Relaxed structures from a DFT study of these cases:
- bulk polar (Pca21) Hf0.5Zr0.5O2; ordered alloy, stress-free
- bulk fcc Pt; stress-free
- a shorted capacitor of polar (Pca21) Hf0.5Zr0.5O2 (111) between Pt(111) electrodes; 6 cation planes thick, ordered alloy, fcc Pt strained to fit the film, abrupt single-domain model

They can include metastable forms, forms that only their symmetry keeps from distorting, and reference structures, such as a clean host or a free molecule. Many lattices were held, and may come from another functional. Learned potentials proposed many of the starting structures, and made any amorphous part.

A periodic stack of film and electrode (10 Hf, 52 O, 35 Pt, 4 W and 10 Zr atoms), relaxed in r2SCAN+rVV10 with its third lattice vector free:
111
Lattice="-3.4862 6.227 0 -7.2698 0 0 1.1909 0.7525 31.0211" pbc="T T T"
Hf -1.907 2.991 0.139
O -3.653 1.756 0.531
O -9.251 5.074 0.916
O -7.226 2.786 0.985
O -0.827 0.138 1.693
O -4.847 3.444 1.989
O -7.06 5.978 2.113
O -2.102 2.96 2.289
O -5.703 0.908 2.81
Hf -3.759 1.771 2.751
Zr -7.494 1.857 2.849
Zr -8.899 5.012 2.972
Hf -5.386 5.1 3.049
O -7.169 3.866 3.526
O -1.951 0.958 3.805
O -3.453 4.84 3.888
O -4.296 2.252 4.67
O -8.327 5.57 4.993
O -7.05 1.876 5.093
O -5.578 5.078 5.199
O -1.915 3.036 5.733
Hf -7.235 3.896 5.722
Zr -3.721 3.968 5.813
Zr -1.628 0.913 5.895
Hf -5.38 0.998 6.011
O -3.404 5.981 6.465
O -5.431 3.1 6.777
O -3.43 0.736 6.852
O -7.78 4.378 7.635
O -1.055 1.464 7.932
O -3.258 4.002 8.041
O -5.574 0.969 8.15
O -5.396 5.159 8.699
Hf -3.455 6.023 8.665
Zr -7.194 6.097 8.776
Zr -5.105 3.037 8.865
Hf -1.591 3.116 8.956
O -3.402 1.879 9.413
O -8.913 5.224 9.736
O -6.914 2.843 9.794
O -0.491 0.272 10.595
O -4.53 3.608 10.894
O -6.713 6.14 11.019
O -1.8 3.072 11.077
O -5.364 1.086 11.611
Hf -3.414 1.928 11.627
Zr -7.171 1.971 11.705
Zr -8.658 5.191 11.805
Hf -5.08 5.233 11.939
O -7.012 4.004 12.324
O -1.521 1.113 12.835
O -3.131 5.081 12.823
O -3.887 2.569 13.48
O -7.924 5.897 13.822
O -5.331 4.716 13.915
O -6.446 2.064 14.013
O -1.686 3.456 14.18
W -7.083 4.072 14.481
W -3.496 4.298 14.762
W -4.569 1.314 14.937
W -0.985 1.654 14.857
O -3.765 6.095 15.122
O -2.824 1.137 15.414
O -4.701 3.092 15.724
O -7.005 4.63 16.108
O -2.593 4.209 16.294
O -5.349 0.645 16.356
O -0.612 2.108 16.499
Pt -5.613 0.547 18.412
Pt -5.041 3.212 18.436
Pt -2.485 4.109 18.409
Pt -7.082 4.969 18.389
Pt -3.016 1.41 18.491
Pt -0.409 2.275 18.495
Pt -4.514 5.855 18.481
Pt -6.603 1.408 20.785
Pt -1.367 3.188 20.834
Pt -6.008 4.08 20.816
Pt -3.369 4.944 20.829
Pt -8.043 5.859 20.775
Pt -1.938 0.511 20.88
Pt -3.98 2.296 20.854
Pt -9.034 6.758 23.147
Pt -2.927 1.415 23.209
Pt -0.318 2.313 23.2
Pt -4.983 3.209 23.176
Pt -2.343 4.077 23.234
Pt -7.005 4.986 23.163
Pt -4.354 5.855 23.202
Pt -6.543 1.456 25.529
Pt -7.975 5.883 25.533
Pt -3.93 2.333 25.553
Pt -5.945 4.123 25.552
Pt -3.329 5.004 25.578
Pt -5.376 6.793 25.569
Pt -1.307 3.215 25.676
Pt -6.935 5.06 27.892
Pt -8.952 6.872 27.909
Pt -0.255 2.363 28.01
Pt -4.868 3.283 27.989
Pt -2.289 4.18 28.034
Pt -4.329 5.949 27.957
Pt -2.863 1.493 28.061
O -6.923 5.008 29.91
O -0.131 2.11 30.109
O -2.377 4.669 30.231
O -4.679 1.691 30.547
O -4.544 5.805 30.796
Hf -2.588 6.696 30.809
Zr -4.212 3.682 30.995
Zr -6.407 6.721 30.961

A periodic stack of film and electrode (10 Hf, 52 O, 35 Pt, 4 W and 10 Zr atoms), relaxed in r2SCAN+rVV10 with its third lattice vector free:
111
Lattice="-3.4862 6.227 0 -7.2698 0 0 -0.0761 -5.7161 31.1268" pbc="T T T"
W -5.123 2.833 0.16
O -3.369 3.855 0.233
O -5.647 4.8 0.218
O -4.044 1.317 0.572
O -6.808 2.434 0.785
O -8.375 4.57 0.95
O -0.375 -0.253 1.73
O -1.857 2.457 1.884
O -4.779 3.1 2.214
O -3.251 -0.351 2.301
Hf -3.482 1.583 2.836
O -5.466 0.65 2.895
Zr -7.227 1.647 2.855
Zr -8.662 4.867 3.001
Hf -5.126 4.898 3.079
O -7.048 3.619 3.488
O -1.568 0.789 3.831
O -3.155 4.392 3.868
O -3.956 1.92 4.763
O -4.61 -0.918 5.025
O -6.748 1.666 5.1
O -5.318 4.827 5.162
O -8.914 2.781 5.798
Hf -6.989 3.659 5.756
Zr -3.455 3.705 5.868
Zr -1.371 0.69 5.957
Hf -5.125 0.746 6.069
O -6.939 -0.496 6.463
O -5.168 2.856 6.793
O -3.164 0.444 6.886
O -7.519 4.112 7.663
O -8.039 1.229 7.949
O -2.992 3.745 8.053
O -5.315 0.716 8.185
O -1.649 -1.315 8.673
Hf -6.986 -0.464 8.715
Zr -3.461 -0.404 8.828
Zr -4.853 2.797 8.908
Hf -8.604 2.866 9.01
O -3.127 1.618 9.438
O -5.193 -1.274 9.761
O -6.656 2.62 9.839
O -7.558 0.032 10.604
O -4.229 3.389 10.853
O -2.991 -0.395 11.001
O -8.786 2.835 11.15
O -5.14 0.797 11.618
Hf -3.196 1.653 11.636
Zr -6.965 1.707 11.765
Zr -4.837 -1.334 11.864
Hf -1.317 -1.256 11.995
O -6.564 3.726 12.421
O -8.717 0.847 12.733
O -6.638 -1.424 12.8
O -3.867 2.293 13.424
O -4.121 -0.69 13.789
O -6.541 1.717 13.918
O -1.491 -1.238 14.161
O -8.581 3.032 14.483
Hf -3.198 -2.445 14.602
Zr -6.963 -2.437 14.771
Zr -8.281 0.785 14.822
Hf -4.834 0.88 14.797
O -6.47 -0.364 15.298
O -2.917 1.152 15.513
O -4.999 2.888 15.559
Pt -3.7 -1.705 17.302
Pt -6.305 -2.569 17.544
Pt -8.388 -0.785 17.541
Pt -5.772 0.018 17.467
Pt -7.758 1.886 17.452
Pt -3.099 0.993 17.576
Pt -5.163 2.788 17.619
Pt -2.697 -2.597 19.949
Pt -4.733 -0.804 19.88
Pt -6.769 0.966 19.925
Pt -4.131 1.857 19.931
Pt -5.299 -3.465 19.986
Pt -7.344 -1.692 20
Pt -9.378 0.079 19.972
Pt -1.675 -3.502 22.339
Pt -3.724 -1.719 22.303
Pt -5.76 0.064 22.328
Pt -3.145 0.954 22.322
Pt -6.329 -2.604 22.393
Pt -8.379 -0.825 22.372
Pt -7.778 1.84 22.355
Pt -0.685 -4.403 24.681
Pt -4.768 -0.854 24.709
Pt -9.39 0.026 24.714
Pt -6.779 0.933 24.741
Pt -5.326 -3.524 24.793
Pt -2.726 -2.621 24.76
Pt -7.356 -1.748 24.774
Pt -0.668 -4.398 27.248
Pt -4.718 -0.826 27.24
Pt -2.707 -2.652 27.309
Pt -7.412 -1.746 27.335
Pt -9.414 0.056 27.267
Pt -6.818 0.9 27.283
Pt -5.356 -3.494 27.36
O -4.343 -0.506 29.249
O -2.545 -2.919 29.409
O -6.929 0.69 29.362
O -5.378 -3.201 29.586
O -7.761 -1.675 29.887
O -9.4 0.45 30.472
O -1.296 -4.587 30.734
W -3.843 0.04 30.846
W -8.935 -2.746 30.936
W -7.384 0.012 30.898
